Computed values

| Compound | Symmetry | Case | Theory | Remark | Lowest optical phonon at the zone centre (negative if imaginary) [cm⁻¹] |
|---|---|---|---|---|---|
| O3-type NaCrO2 | - | -3% uniaxial strain along [1-100] | MACE-MPA-0+D3(BJ) (machine-learned potential) | not the ground state | 184.3 |
| zinc-blende HgSe | F-43m | +0.75% biaxial strain in the (001) plane | LDA | - | 129.0 |